Computed values

crystal; space group; theory; result
CsBaVS4; P21/m; r2SCAN+rVV10 shifted to the HSE06 gap; "zero-frequency electronic refractive index 2.28; ε_inf 5.20; RI at 589 nm 2.49; birefringence in the long-wavelength limit 0.121; double refraction for 589 nm light 0.189; threshold energy for direct absorption of 1 per micrometer 2.64 eV"
AlGaPd4Zr2; P-3m1, trigonal; DFT (r2SCAN); "absorptive part of the interband relative permittivity at 3 eV 14; absorptive part of the interband relative permittivity at 5 eV 8.3"